Q: What does TPSS give for a (110) surface slab of SnO2 (approximately 7 Å thick, with Hf on the outermost Sn sites)?
A: The conduction band minimum below the vacuum level is 4.19 eV.

Task: estimate the PBE+D3(BJ) result for the (10-10) surface plane of rhombohedral PbCdS2 [R-3m, No. 166] (5.8 Å thin film).
Answer: conduction band minimum below the vacuum level 3.89 eV